rev-vdW-DF2 gives the reaction Ni(acac)2* → Ni(acac)* + acac* on Al/Ni-terminated NiAl(110) precovered with 7.3 CH3 per nm² (1.64 nm² cell, acac: acetylacetonate) (remark: this method missed its lab check on clean surfaces' barriers; the layer rearranges into a higher form than its reference, and a lower one may exist; getting through the layer probably has a higher barrier; DFT didn't follow the whole path; it binds differently on the clean surface; the clean surface's value is doubtful) an energy of the transition state less that on the clean surface, both relative to the gas of 1.00 eV.

r2SCAN ΔSCF on r2SCAN+rVV10 geometries predicts that an F atom (in C4HF6; bonded to C, and to Hf of the surface) of reacted hexafluorobutadiene (turned into C4HF6 (with H from the slab, on Hf and O)) on hydroxyl-covered monoclinic HfO2(001) with a bridging OH density of 7.6 × 10¹⁴ cm⁻² (surface coverage 0.95 nm⁻²) (remark: not checked against measurements; other products may be lower) has a core-level F 1s binding-energy shift (relative to F bonded to C in gaseous C4F6, F-C 1.35 Å) of -1.66 eV, an initial-state part of the F 1s shift (relative to F bonded to C in gaseous C4F6, F-C 1.35 Å) of 0.13 eV and a final-state (screening) part of the F 1s shift (relative to F bonded to C in gaseous C4F6, F-C 1.35 Å) of -1.79 eV.

r2SCAN+rVV10 predicts that the reaction Cl(g) + H* → HCl(g) (abstraction by a radical) at a surface C atom on diamond(111):H (0.88 nm² supercell) has a zero-point correction to the adsorption energy before reaction of 0.01 eV and a zero-point correction to the reaction energy (from the separated reactants to the separated products) of -0.16 eV.

CCSD(T)//ωB97X-D3(BJ) predicts that the gas-phase dissociative ionization e⁻ + SeMe(tBu) → SeMe + tBu⁺ + 2 e⁻ (remark: not checked against measurements) has a thermochemical threshold energy at 0 K of 9.35 eV.

binary-encounter-Bethe (BEB) theory on G0W0 levels//ωB97X-D3(BJ) gives gaseous GaH3(NHMe2) (name: (dimethylamine)trihydridogallium) (remark: not checked against measurements) a total electron-impact ionization cross section at 12 eV of 0.708 Å², a total electron-impact ionization cross section at 15 eV of 1.97 Å², a total electron-impact ionization cross section at 20 eV of 4.80 Å², a total electron-impact ionization cross section at 30 eV of 8.88 Å², a total electron-impact ionization cross section at 50 eV of 12.2 Å² and a total electron-impact ionization cross section at 70 eV of 12.9 Å².

LAK on r2SCAN geometries predicts that an O atom (bonded to 2 In and 1 Ga; to 1 In and 2 Ga without the defect; 2.34 Å from the defect) at an O vacancy (charge +2; the missing O was bonded to 2 In and 1 Ga; nearest metals In at 2.3 Å, Ga at 2.7 Å, In at 2.8 Å, Ga at 3.1 Å and Ga at 3.3 Å) in amorphous In-Ga-Zn-O (In:Ga:Zn = 1:4:1) (remark: such values missed their lab check; a learned potential made the glass) has a quadrupole coupling C_Q of ¹⁷O of 3.66 MHz.

B3LYP-D4/C-PCM predicts that the third intermediate in the aqueous cleavage of the Si-N bond of Si(NHSiH3)(OH)2-NHSiH3 (a cluster model of silicon nitride) by acid hydrolysis with H3O⁺ (3 further explicit waters, etchant at 1 mol/L, associative path; at this point: adduct) has a Si-N distance (bond to the leaving group) of 1.766 Å.

rev-vdW-DF2 predicts that a bilayer of WSSe (Se-W-S from the bottom) on WSSe (S-W-Se from the bottom) midway between AbA BcB and AbA CaC stacking (under a vertical pressure of 4 GPa, sites lettered from the bottom, anions in capitals) (remark: not checked against measurements; sensitive to the choice of valence shells) has an energy (enthalpy) relative to AbA BcB stacking of 37.91 meV per unit cell and an interlayer spacing between the facing atomic planes of 2.994 Å.

r2SCAN gives C on O's site in monoclinic ZrO2 (P21/c) (on the O site with 3 Zr neighbours at a mean 2.09 Å, net spin 1 μB at charge +5 and 0 μB at charge +4, in a metastable form at charge +4) (remark: it has rearranged away from the named sites; one charge is never the lowest (negative U)) a mass-weighted displacement ΔQ between the charge states (+5/+4) of 2.75 amu^½ Å and a largest displacement of an atom between the charge states (+5/+4) of 0.23 Å.

rev-vdW-DF2 predicts that the band of the umbrella of CH3 bonded to Si (3 modes per cell) at the reacting site before the step O-SiMe3* + Al2Me6 → O-Al2Me5* + SiMe4 (earlier: SiMe3(NMe2) binds at O-H and loses NMe2 as HNMe2) on hydroxylated α-Al2O3(0001), with 15.3 bridging OH per nm² (1.4 nm² cell) (remark: such values missed their lab check in r2SCAN+rVV10) has a harmonic wavenumber (intensity-weighted mean) of 1217 cm-1.

r2SCAN predicts that an O atom (bonded to 1 In and 3 Zn at 1.94 to 2.22 Å) in amorphous In-Ga-Zn-O (In:Ga:Zn = 5:1:6) (quenched sample no. 5, free of defects) (remark: such values missed their lab check; a learned potential made the glass) has a quadrupole coupling C_Q of ¹⁷O of 1.32 MHz and a field-gradient asymmetry η of 0.55.

optB88-vdW//rev-vdW-DF2 gives HCOOH* decomposition to COOH* + H* over Ir(111) in the presence of coadsorbed ethylcyclopentadienyl (EtCp) at 1.9 nm⁻² (supercell area of 1.61 nm²) (remark: the same calculation in rev-vdW-DF2 missed its lab check on clean surfaces' barriers; it binds differently on the clean surface; the clean surface's cell may differ in width) an energy of the transition state less that on the clean surface, both relative to the gas of -0.05 eV.

r2SCAN ΔSCF on r2SCAN+rVV10 geometries predicts that a surface Al atom (bonded to 6 Al, and to Cl and Ta of the adsorbate; 0.4 Å above the adsorbate-free surface's top heavy atom) beside intact adsorbed TaCl5 on Al(111) (clean surface) (surface coverage 0.91 nm⁻²) (remark: its lab check passed, but had no case like this) has a core-level Al 2p3/2 binding energy (from the Fermi level, calibrated to one measured line) of 73.17 eV, a core-level Al 2p3/2 binding-energy shift (relative to the substrate's own line) of 0.52 eV, an initial-state part of the Al 2p3/2 shift (relative to the substrate's own line) of 0.49 eV and a final-state (screening) part of the Al 2p3/2 shift (relative to the substrate's own line) of 0.03 eV.

HSE06 (relaxed in HSE06) gives Cl occupying the oxygen site in a-InGaZnO4 cooled from the melt at 3 K/ps (remark: a learned potential made the glass; not checked against measurements; some of the neutral vacancies are shallow in r2SCAN, and may ionise in a larger cell) a standard deviation over sites of the Fermi level, counted upwards from the conduction band minimum, at which the ion takes two electrons and parts into a neutral O vacancy and a distant ion (charge +1) of 0.22 eV.

r2SCAN+rVV10//rev-vdW-DF2 predicts that the reaction Ru(C6H6)(chd)* → Ru(chd)* + C6H6* on Ru(10-11) (chd: 1,3-cyclohexadiene) (remark: the same calculation in rev-vdW-DF2 missed its lab check; the path may rise further; only an estimate, as no saddle converged; further bonds break past the saddle) has an activation barrier from the adsorbed reactant of 0.59 eV and an energy of the transition state relative to the gas-phase reactant of -1.76 eV.

ωB97X-D3(BJ) predicts that the Rh(CH3)4F2···Al(CH3)2F product complex formed by gas-phase ligand exchange between Rh(CH3)3F3 and Al(CH3)3 (total electron spin 1/2) has a Al-F distance (bond that the reaction forms) of 1.80 Å and a Al-F Mayer bond order (bond that the reaction forms) of 0.59.

PBEsol ΔSCF on r2SCAN+rVV10 geometries gives a C atom (in C2H6GaO3; bonded to 3 H and O) of the adsorbed product of the step O-GaMe2* + O3 → O-GaMe(OOOMe)* (earlier: GaMe3 binds at O-H and loses Me as CH4) on (101) face of alpha-cristobalite SiO2 carrying 4.9 hydroxyls per square nanometre as single silanols (surface coverage 0.61 nm⁻²) (remark: not checked against measurements; the product may have lower forms) a core-level C 1s binding-energy shift (relative to C bonded to 3 H and Ga in gaseous GaMe3) of 1.77 eV.

r2SCAN ΔSCF gives a Ga atom (neighbours O at 1.84, 1.84, 1.89, 2.00 and 2.11 Å; nearest metal Ga at 2.96 Å) in amorphous Ga2O3 (defect-free, quenched sample 7) (remark: not checked against measurements; a learned potential made the glass) a core-level Ga 2p binding-energy shift (relative to its element's mean in the defect-free film) of 0.05 eV.

HSE06 on r2SCAN geometries gives an O atom (bonded to 2 In and 1 Ga; 3.70 Å from the defect) at an O vacancy holding one H (charge +1; as H on metal; the missing O was bonded to 1 In and 2 Ga; nearest metals Ga at 1.6 Å, In at 2.1 Å, Ga at 2.1 Å, In at 3.5 Å and Ga at 3.7 Å) in a-InGaO (In:Ga = 1:1) (remark: such values missed their lab check; a learned potential made the glass) a quadrupole coupling C_Q of ¹⁷O of 4.38 MHz.

harmonic transition-state theory on r2SCAN+rVV10//rev-vdW-DF2 predicts that the reaction SiCl3OCH3* → SiCl2OCH3* + Cl* on Si-terminated ZrSi2(021) (axes c < a < b) (remark: the same calculation in rev-vdW-DF2 missed its lab check on barriers; the saddle is mainly another motion than the bond's breaking) has a log10 of the backward rate constant in s⁻¹ (300 °C, per site at unit coverages) of -7.2 and a log10 of the reaction probability per collision from the gas (300 °C) of -4.0.

ωB97M-V//ωB97X-D3(BJ) gives the gas-phase ligand exchange Ir(EtCp)(cod) + AlH3 → IrH(cod) + AlH2(EtCp) (cod: 1,5-cyclooctadiene) (remark: not checked against measurements; one step's saddle wasn't found in DFT) a transition-state enthalpy at 298 K (relative to the separated reactants, singlet path, step 1 of 2) of 35.8 kJ/mol.

HSE06 on r2SCAN+rVV10 geometries gives (Sr, Hf)-codoped AlN in the rocksalt structure (4.17% and 4.17% of cation sites, respectively) (fully relaxed, single Al44Sr2Hf2N48 SQS) (remark: not checked against measurements) a highest filled level relative to the wurtzite phase's (aligned at the anions) of 0.37 eV and a lowest empty level relative to the wurtzite phase's (aligned at the anions) of -0.07 eV.

r2SCAN gives a gallium vacancy near the interface of SiO2 with the two polar faces of Al0.25Ga0.75N (0.8 Å into the Al0.25Ga0.75N from interface 1, the metal face, (0001), of Al0.25Ga0.75N against SiO2, at a site bonded to 3 N + 1 O, Fermi level at the VBM of Al0.25Ga0.75N, against α-Ga) (remark: one site in one model; the defect moves or rebonds away from this site; includes a wider rearrangement of the stack; not converged with the cell's size; not checked against measurements) a formation energy (charge +3) of 2.36 eV.

r2SCAN predicts that cleavage on the (11-20) plane of Mg (P63/mmc) (cut between atomic planes 1.59 Å apart) has a rigid separation energy (at a rigid opening of 0.15 Å) of 0.027 J/m², a rigid separation energy (at a rigid opening of 0.3 Å) of 0.098 J/m², a rigid separation energy (at a rigid opening of 0.45 Å) of 0.198 J/m², a rigid separation energy (at a rigid opening of 0.6 Å) of 0.316 J/m², a rigid separation energy (at a rigid opening of 0.8 Å) of 0.485 J/m² and a rigid separation energy (at a rigid opening of 1.05 Å) of 0.692 J/m².